copper germanium sulfide (Cu2GeS3) [Cmc21, #36]
functional: DFT-LDA
remark: doubtful
hole mass (harmonic mean over directions): 0.242 m_e

SrSbNO2 [Ima2]
functional: rev-vdW-DF2
remark: doubtful
hole mass (harmonic mean over directions): 1.284 m_e